Relaxed structures from a DFT study of these cases:
- an O dangling bond (backed by one Si) with Cl in place of the O near the interface of SiO2 on Si(001) (model 2)
- an O dangling bond (backed by one Si) near the interface of SiO2 on Si(001) (model 2)

They can include metastable forms and reference structures, such as a clean host or a free molecule. Learned potentials proposed many of the starting structures, and made any amorphous part.

A periodic cell (ClH5O83Si167), relaxed in r2SCAN:
256
Lattice="12.1738 0 0 0 12.1738 0 0.0833 -0.0539 29.9199" pbc="T T T"
H 12.164 8.213 0.084
Si 9.108 6.984 0.195
Si 7.02 10.745 0.54
Si 4.083 5.23 0.638
O 7.871 7.925 0.682
Si 0.919 0.402 0.827
O 8.67 5.572 0.863
O 3.796 6.774 1.04
H 3.52 1.236 1.068
Si 10.069 3.005 1.084
Si 11.191 7.773 1.102
O 2.035 11.419 1.141
Si 4.903 1.764 1.201
Si 0.028 4.101 1.24
Si 10.899 11.635 1.27
Si 7.315 8.842 1.942
O 2.974 9.094 1.879
Si 6.133 0.056 2.206
Si 8.738 4.605 2.19
Si 1.13 2.329 2.304
Si 4.718 3.757 2.356
Si 3.522 7.638 2.4
Si 9.912 1.151 2.48
Si 12.056 6.075 2.474
Si 10.991 9.656 2.485
Si 2.506 10.559 2.451
Si 6.733 4.284 3.5
Si 5.576 7.992 3.489
Si 7.917 0.664 3.628
Si 9.023 9.19 3.627
Si 4.345 11.494 3.61
Si 2.953 3 3.682
Si 1.793 6.676 3.716
Si 10.259 5.463 3.809
Si 0.636 10.225 3.837
Si 11.637 1.81 3.876
Si 6.122 6.123 4.883
Si 3.673 1.159 4.976
Si 7.302 2.489 4.971
Si 9.629 7.348 5.044
Si 4.931 9.707 5.006
Si 8.483 10.999 5.016
Si 2.387 4.833 5.053
Si 0.044 12.108 5.134
Si 10.962 3.659 5.15
Si 1.218 8.43 5.175
Si 5.486 1.833 6.341
Si 4.289 5.476 6.305
Si 1.891 0.564 6.421
Si 9.102 3.035 6.417
Si 7.846 6.7 6.399
Si 11.493 7.885 6.433
Si 3.101 9.092 6.405
Si 6.696 10.356 6.398
Si 10.328 11.54 6.403
Si 0.608 4.269 6.482
Si 6.091 0.012 7.731
Si 4.878 3.657 7.714
Si 3.677 7.268 7.744
Si 9.731 1.195 7.758
Si 1.244 2.399 7.771
Si 8.493 4.872 7.761
Si 12.137 6.087 7.817
Si 7.273 8.529 7.764
Si 10.93 9.727 7.78
Si 2.48 10.919 7.775
Si 7.916 0.581 9.108
Si 11.578 1.777 9.116
Si 3.063 3.037 9.114
Si 6.683 4.246 9.124
Si 1.829 6.712 9.119
Si 5.461 7.915 9.132
Si 9.102 9.116 9.123
Si 0.616 10.33 9.113
Si 4.29 11.572 9.119
Si 10.312 5.458 9.153
Si 3.664 1.203 10.491
Si 7.285 2.386 10.465
Si 10.939 3.597 10.464
Si 2.439 4.872 10.457
Si 6.096 6.097 10.476
Si 9.722 7.314 10.49
Si 1.222 8.533 10.505
Si 4.868 9.756 10.49
Si 8.522 10.943 10.489
Si 12.19 12.132 10.509
Si 9.114 2.956 11.814
Si 0.598 4.247 11.788
Si 4.271 5.481 11.817
Si 6.694 10.365 11.843
Si 1.856 0.563 11.873
Si 5.481 1.789 11.867
Si 7.907 6.726 11.853
Si 11.542 7.935 11.852
Si 3.041 9.184 11.864
Si 10.36 11.5 11.87
Si 1.247 2.438 13.138
Si 8.498 4.821 13.093
Si 12.121 6.067 13.13
Si 3.686 7.334 13.14
Si 9.709 1.131 13.211
Si 4.901 3.655 13.176
Si 7.348 8.597 13.22
Si 10.977 9.717 13.322
Si 2.428 10.942 13.348
Si 6.032 12.124 13.264
Si 11.598 1.789 14.45
Si 1.8 6.734 14.379
Si 3.079 3.035 14.5
Si 6.739 4.263 14.53
Si 10.269 5.422 14.465
Si 5.515 7.955 14.513
Si 7.868 0.514 14.601
Si 9.133 9.16 14.705
Si 4.265 11.497 14.749
Si 0.597 10.342 14.765
Si 2.54 4.978 15.693
Si 10.971 3.595 15.776
Si 6.35 6.198 15.817
Si 7.399 2.441 15.856
Si 9.4 7.107 15.872
Si 12.148 0.138 16.017
Si 3.666 1.279 15.96
Si 1.159 8.344 15.973
Si 4.856 9.565 16.118
Si 8.485 10.978 16.159
O 7.866 6.649 16.437
Si 0.607 4.479 16.952
Si 4.22 6.027 17.034
Si 11.486 7.284 17.127
Si 5.563 1.982 17.198
Si 9.355 2.599 17.187
Si 10.099 0.267 17.25
Si 1.795 0.903 17.341
Si 3.209 8.219 17.295
Si 6.744 9.95 17.547
O 12.12 5.85 17.604
O 5.307 3.323 18.085
H 2.164 11.948 18.233
O 6.024 0.841 18.252
Si 1.454 2.988 18.508
O 11.336 8.092 18.523
O 9.154 3.374 18.646
Si 4.261 4.394 18.703
O 3.005 8.529 18.903
O 2.881 3.599 19.041
Si 6.022 11.602 19.024
O 9.885 10.156 19.197
Si 7.28 8.378 19.348
O 8.833 7.827 19.412
Si 10.48 11.647 19.408
O 6.252 7.11 19.497
Si 10.236 8.632 19.552
O 4.531 11.374 19.63
O 0.466 2.894 19.79
O 12.054 11.664 19.854
O 4.87 4.925 20.105
Si 8.911 3.213 20.244
O 7.065 11.698 20.267
O 7.895 1.985 20.492
Si 2.945 8.329 20.511
H 7.069 9.192 20.568
O 9.649 0.076 20.665
Si 5.38 6.354 20.657
O 2.319 0.016 20.805
Si 8.117 0.477 21.029
O 10.314 2.891 20.979
O 8.253 4.509 20.967
O 4.073 7.259 21.002
O 1.444 7.918 20.952
O 10.963 8.63 20.986
Si 3.654 11.273 20.98
Si 11.898 2.729 21.206
O 3.258 9.734 21.23
Si 0.742 12.08 21.174
Si 12.196 7.889 21.727
O 0.153 1.281 21.78
O 11.746 6.341 21.799
O 6.317 5.992 21.938
O 4.545 11.744 22.235
O 0.162 3.822 22.297
Si 7.352 4.785 22.301
O 0.639 10.939 22.288
H 7.929 0.368 22.477
O 6.605 3.403 22.729
Si 12.04 5.259 22.948
O 0.095 8.601 23.192
O 8.262 5.211 23.581
Si 12.205 10.181 23.561
O 1.182 5.761 23.724
Si 4.586 0.031 23.777
O 4.953 1.599 23.767
O 10.703 10.741 23.799
O 10.836 5.268 24.007
Si 6.127 2.65 24.084
O 3.128 11.928 24.432
Si 9.44 4.796 24.623
O 5.7 11.427 24.634
O 7.338 1.845 24.816
O 9.55 3.186 24.796
O 8.195 10.653 24.768
O 6.294 8.905 24.937
O 0.957 10.47 24.863
O 5.588 6.384 24.952
Si 9.718 11.095 25.036
O 5.538 3.778 25.064
O 3.243 5.185 25.091
Si 1.658 5.393 25.208
O 9.668 0.538 25.252
Si 6.715 10.409 25.346
Si 8.823 1.91 25.469
Si 4.774 5.106 25.527
Si 2.368 10.972 25.487
O 0.939 3.97 25.606
Si 6.043 7.628 25.877
O 3.311 9.718 25.88
O 9.236 5.522 26.059
O 1.271 6.606 26.209
O 10.288 10.166 26.231
Cl 3.18 2.361 26.656
O 7.398 7.296 26.695
O 0.359 1.527 26.841
Si 1.231 2.907 26.792
O 4.863 7.931 26.943
O 2.091 11.74 26.879
O 6.666 10.54 26.978
O 8.715 2.196 27.056
O 4.834 5.18 27.136
Si 8.33 6.108 27.267
Si 3.728 9.013 27.288
O 12.002 8.481 27.493
Si 1.088 7.429 27.596
Si 11.1 9.841 27.58
Si 0.853 0.201 27.69
O 7.398 4.909 27.826
O 2.419 8.306 27.922
O 11.979 11.17 27.883
O 5.688 2.943 28.093
O 0.991 3.705 28.152
Si 5.87 4.54 28.181
O 5.537 0.312 28.265
O 4.403 10.085 28.313
Si 5.832 10.881 28.356
O 9.34 0.115 28.479
O 9.215 6.702 28.494
Si 8.902 1.675 28.56
O 0.923 6.285 28.748
O 9.983 9.746 28.774
Si 5.936 1.677 29.059
O 1.237 0.735 29.171
Si 1.292 4.785 29.306
O 7.526 1.697 29.405
O 9.916 2.624 29.389
O 5.503 5.136 29.633
Si 9.392 11.07 29.588
O 2.882 4.685 29.684

A periodic cell (ClH5O83Si167), relaxed in HSE06:
256
Lattice="12.1738 0 0 0 12.1738 0 0.0833 -0.0539 29.9199" pbc="T T T"
H 12.138 8.187 0.101
Si 9.081 6.971 0.221
Si 7.023 10.742 0.557
Si 4.084 5.234 0.659
O 7.851 7.915 0.712
Si 0.919 0.397 0.848
O 8.655 5.565 0.9
H 3.52 1.228 1.13
Si 10.058 3.002 1.108
O 3.826 6.775 1.075
Si 11.167 7.761 1.124
Si 4.906 1.755 1.233
O 2.037 11.423 1.172
Si 0.014 4.099 1.261
Si 10.904 11.627 1.298
O 2.976 9.092 1.904
Si 7.31 8.843 1.965
Si 6.141 0.049 2.226
Si 8.737 4.6 2.223
Si 1.126 2.33 2.316
Si 4.725 3.755 2.371
Si 3.527 7.64 2.424
Si 9.915 1.146 2.501
Si 12.045 6.072 2.497
Si 10.99 9.647 2.506
Si 2.509 10.556 2.473
Si 6.733 4.279 3.524
Si 5.577 7.999 3.513
Si 7.921 0.66 3.647
Si 9.021 9.189 3.644
Si 4.351 11.491 3.626
Si 2.954 2.999 3.688
Si 1.79 6.675 3.727
Si 10.258 5.46 3.833
Si 11.64 1.81 3.889
Si 0.636 10.219 3.852
Si 6.125 6.123 4.896
Si 3.675 1.159 4.981
Si 7.303 2.485 4.986
Si 4.933 9.709 5.024
Si 8.486 10.998 5.031
Si 2.387 4.831 5.059
Si 9.628 7.349 5.059
Si 0.045 12.105 5.142
Si 10.964 3.656 5.164
Si 1.219 8.426 5.188
Si 5.485 1.83 6.348
Si 4.289 5.475 6.309
Si 1.893 0.562 6.423
Si 9.104 3.032 6.426
Si 7.846 6.699 6.41
Si 11.493 7.883 6.441
Si 3.102 9.091 6.414
Si 6.698 10.356 6.41
Si 10.331 11.537 6.411
Si 0.611 4.269 6.49
Si 6.092 0.012 7.736
Si 4.88 3.656 7.716
Si 3.679 7.265 7.747
Si 9.735 1.193 7.761
Si 1.247 2.397 7.771
Si 8.495 4.87 7.765
Si 12.138 6.086 7.821
Si 7.274 8.528 7.77
Si 10.933 9.725 7.785
Si 2.481 10.919 7.777
Si 7.918 0.58 9.107
Si 11.582 1.775 9.114
Si 3.066 3.036 9.112
Si 6.685 4.245 9.123
Si 1.831 6.712 9.119
Si 5.461 7.913 9.132
Si 9.104 9.115 9.124
Si 0.619 10.329 9.112
Si 4.29 11.572 9.117
Si 10.314 5.457 9.153
Si 3.666 1.202 10.487
Si 7.286 2.384 10.459
Si 10.942 3.595 10.457
Si 2.442 4.872 10.451
Si 6.099 6.096 10.471
Si 9.724 7.313 10.486
Si 1.224 8.532 10.501
Si 4.868 9.756 10.483
Si 8.525 10.943 10.484
Si 12.193 12.131 10.504
Si 9.117 2.952 11.802
Si 0.6 4.247 11.777
Si 4.274 5.48 11.807
Si 7.909 6.726 11.845
Si 11.544 7.936 11.845
Si 6.694 10.367 11.832
Si 1.858 0.562 11.864
Si 5.484 1.787 11.859
Si 3.043 9.185 11.856
Si 10.363 11.498 11.861
Si 1.248 2.438 13.123
Si 8.5 4.816 13.076
Si 12.123 6.066 13.116
Si 3.689 7.335 13.127
Si 9.711 1.129 13.197
Si 4.906 3.655 13.161
Si 7.35 8.6 13.204
Si 10.981 9.719 13.312
Si 2.43 10.942 13.336
Si 6.032 12.122 13.253
Si 11.599 1.788 14.431
Si 10.272 5.415 14.444
Si 1.802 6.737 14.358
Si 3.082 3.035 14.476
Si 6.744 4.258 14.512
Si 5.518 7.959 14.495
Si 7.872 0.51 14.583
Si 9.133 9.163 14.685
Si 4.266 11.496 14.736
Si 0.602 10.343 14.752
Si 2.545 4.98 15.664
Si 7.402 2.433 15.836
Si 10.973 3.59 15.757
Si 6.359 6.2 15.786
Si 9.402 7.106 15.838
Si 3.664 1.283 15.937
Si 12.154 0.143 15.996
Si 1.161 8.342 15.954
Si 4.859 9.564 16.102
Si 8.486 10.978 16.14
O 7.871 6.65 16.404
Si 0.613 4.482 16.92
Si 4.229 6.032 16.993
Si 11.483 7.281 17.095
Si 10.105 0.266 17.22
Si 5.561 1.984 17.174
Si 9.355 2.593 17.165
Si 1.794 0.923 17.322
Si 3.211 8.212 17.27
Si 6.743 9.963 17.531
O 12.115 5.846 17.559
O 5.317 3.339 18.038
O 5.998 0.848 18.239
H 2.166 11.978 18.222
Si 1.468 3.012 18.485
O 11.328 8.069 18.496
O 9.142 3.356 18.627
Si 4.277 4.407 18.664
O 3 8.492 18.881
O 2.9 3.615 18.997
Si 6.018 11.613 19.011
O 9.931 10.156 19.157
Si 7.283 8.402 19.339
O 8.833 7.853 19.402
Si 10.499 11.652 19.378
O 6.257 7.137 19.495
Si 10.248 8.631 19.529
O 4.538 11.372 19.633
O 0.502 2.942 19.784
O 12.067 11.696 19.833
O 4.887 4.938 20.062
Si 8.924 3.207 20.228
O 7.07 11.708 20.242
O 7.915 1.982 20.5
Si 2.946 8.309 20.49
O 9.654 0.064 20.63
Si 5.39 6.357 20.639
H 7.074 9.224 20.553
O 2.327 0.003 20.803
O 10.339 2.892 20.933
O 1.45 7.9 20.943
Si 8.131 0.467 21.011
O 8.271 4.497 20.966
O 4.077 7.249 20.989
O 10.976 8.623 20.958
Si 3.656 11.257 20.975
Si 11.919 2.756 21.185
O 3.254 9.718 21.197
Si 0.748 12.098 21.16
Si 12.202 7.893 21.716
O 0.184 1.312 21.754
O 11.74 6.354 21.819
O 6.326 5.979 21.915
O 4.535 11.705 22.244
O 0.147 3.839 22.295
Si 7.358 4.775 22.29
O 0.608 10.971 22.279
H 7.952 0.335 22.458
O 6.603 3.4 22.718
Si 12.025 5.267 22.961
O 0.101 8.624 23.168
O 8.255 5.196 23.579
Si 12.203 10.198 23.552
O 4.973 1.575 23.741
O 1.16 5.759 23.749
Si 4.597 0.011 23.777
O 10.7 10.739 23.818
O 10.818 5.27 24.014
Si 6.12 2.649 24.069
O 3.149 11.926 24.453
Si 9.425 4.798 24.634
O 5.716 11.411 24.628
O 7.332 1.87 24.823
O 9.544 3.192 24.825
O 0.969 10.482 24.842
O 8.199 10.632 24.798
O 5.493 3.771 25.028
O 5.567 6.378 24.958
O 6.292 8.892 24.96
O 3.217 5.193 25.111
Si 9.715 11.094 25.051
O 9.646 0.538 25.248
Si 1.635 5.397 25.232
Si 6.713 10.395 25.363
Si 8.813 1.912 25.482
Si 4.752 5.098 25.522
Si 2.365 10.979 25.493
O 0.915 3.981 25.643
Si 6.022 7.614 25.89
O 3.291 9.724 25.909
O 9.21 5.529 26.065
O 1.249 6.612 26.227
O 10.296 10.183 26.252
Cl 3.155 2.354 26.639
O 7.364 7.275 26.721
Si 1.218 2.913 26.817
O 0.342 1.538 26.882
O 4.835 7.919 26.944
O 2.067 11.754 26.874
O 6.648 10.542 26.991
O 8.71 2.175 27.071
O 4.83 5.154 27.129
Si 8.305 6.093 27.285
Si 3.714 9.007 27.305
O 11.995 8.488 27.518
Si 1.074 7.43 27.615
Si 11.097 9.85 27.602
Si 0.846 0.206 27.711
O 7.381 4.883 27.83
O 2.407 8.301 27.939
O 11.979 11.172 27.91
O 5.657 2.926 28.118
O 1.01 3.705 28.183
Si 5.853 4.52 28.186
O 5.509 0.294 28.298
O 4.405 10.06 28.336
Si 5.823 10.869 28.375
O 9.346 0.122 28.52
O 9.179 6.682 28.521
Si 8.888 1.672 28.581
O 0.91 6.286 28.764
O 9.981 9.754 28.793
Si 5.914 1.66 29.079
O 1.24 0.722 29.193
Si 1.282 4.794 29.333
O 7.505 1.679 29.409
O 9.881 2.634 29.418
O 5.483 5.129 29.629
Si 9.395 11.071 29.616
O 2.862 4.707 29.736
